First-principles data

- an As dangling bond (backed by one Al, one Ga and one In) with added SH near the interface of Al2O3 on As-terminated In0.5Ga0.5As(001), 1.1 Å into the In0.5Ga0.5As from interface 1, the upper As-terminated (001) face of In0.5Ga0.5As against Al2O3: HISS (remark: one site in one model; the site was built around H, so may be tight; a lower structure may be missing; the passivant doesn't stay bonded at the defect; the defect moves or rebonds away from this site; not checked against measurements) E$_{bind}$ (>0 = bound) relative to free SH•, charge 0 before and after 2.33 eV, E$_{bind}$ (> 0 for bound) with respect to free SH•, E$_{F}$ at VBM(In$_{0.5}$Ga$_{0.5}$As) 1.66 eV, passivation energy relative to a free SH radical (positive for binding), mid-gap Fermi level in In$_{0.5}$Ga$_{0.5}$As 2.08 eV, binding energy (positive if bound) relative to a free SH radical, Fermi level at the CBM of In$_{0.5}$Ga$_{0.5}$As 2.27 eV
- AlH3(N(CH3)3) adsorbed on Rh(111) precovered with 2.5 Me-amd per nm², 1.57 nm² cell, Me-amd: N,N'-dimethylacetamidinate: r²SCAN+rVV10//rev-vdW-DF2 (remark: the same calculation in rev-vdW-DF2 missed its lab check on clean surfaces; it may split as it lands; the slab's lower magnetic state isn't used; the clean surface's cell may differ in width) weakening of adsorption relative to the clean surface (positive if weaker) 0.85 eV
- initially bare W(110), then modified (added F: 1.2 per nm²), recoil ejection of WF from the surface, kick along the outward normal to the group WF as a whole with ligands that it shared with its neighbours, which has 10 W-W and 1 F-W bonds to the surface and whose W lies 1.62 Å below the highest atom, 0.85 nm² cell at 0 K, one trajectory after a recoil of 11.43 eV: r²SCAN molecular dynamics largest slab-atom displacement at the moment the ejected WF comes clear 0.20 Å
- fcc-Ir Σ3 (112)/[1$\bar{1}$0] STGB, normal tension at 0 K with lateral dimensions held fixed, 32-site periodic bicrystal 2.7 Å wide at its narrowest, boundaries 13 Å apart: RPBE (remark: not checked against measurements) Δσ$_{ideal}$/σ$_{ideal}$,bulk with the bulk reference loaded the same way in its primitive cell -27.1 %
- amorphous In-Ga-Zn-O (In:Ga:Zn = 1:3:6), Ga atom (bonded to 4 O; 3.51 Å from the defect) at an O vacancy (charge +2; the missing O was bonded to 1 Ga and 3 Zn; nearest metals Zn at 2.0 Å, Zn at 2.5 Å, Zn at 2.8 Å, Zn at 2.8 Å and Ga at 3.0 Å): r²SCAN (remark: such values missed their lab check; a learned potential made the glass; includes a lasting rearrangement of the glass; the sign means little, as η is near 1) ⁷¹Ga quadrupolar coupling constant C_Q -17.8 MHz, electric-field-gradient (EFG) asymmetry η 0.99
- Σ5 (310)[001] symmetric tilt grain boundary in CsCl-type NiAl, tension along z (GB normal) at 0 K, ε$_{xx}$ = ε$_{yy}$ = 0, 112-site bicrystal, min. width 5.7 Å, inter-GB distance 13 Å, ENCUT = 450 eV, ε$_{zz}$ referred to the pure bicrystal length, σ$_{zz}$ > 0 for tension: PBEsol tensile stress at 15.75% strain 21.1 GPa, tensile stress at 16.5% strain 15.2 GPa, tensile stress at 24% strain 15.1 GPa, tensile stress at 27% strain 15.9 GPa
- Ru(0001) (clean surface), ordered monolayer of the thiol C6HF5S (R-SH → RS* + ½ H2, R = pentafluorophenyl), grafting density 2.65 molecules/nm², 1 per simulation cell: rev-vdW-DF2 (remark: not checked against measurements) substrate work function before coating 5.34 eV
- clean Cu$_{2}$O(111), C atom (bonded to 2 O and C) of intact adsorbed acetic acid, adsorbed at an areal density of 0.81/nm²: PBEsol ΔSCF on r²SCAN+rVV10 geometries (remark: not checked against measurements; another termination may be more stable; the surface is metastable, as it has a lower form; includes a rearrangement of the slab; less sure, as electrons probably drifted into a level that the hole pulls down) C 1s CLS vs. the C site with 2 O and one C as bonded neighbors in gas-phase AcOH -1.83 eV